DFT results

Crystal & Symmetry & Theory & Remark & E$_f$ [eV atom⁻¹] \\
\hline
Co$_2$FeZn & P4/mmm & MACE-MPA-0 (machine-learned potential) & - & -0.05 \\
NbW$_3$Se$_8$ & P$\bar{6}$m2 & r2SCAN & doubtful: it includes the strain energy of another functional's geometry & -0.67 \\
In5BN6 & P3m1 & PET-MAD-S 1.6 (machine-learned potential) & - & 0.02 \\
ilmenite MgSnO$_3$ & - & SevenNet-0 (machine-learned potential) & - & -2.12 \\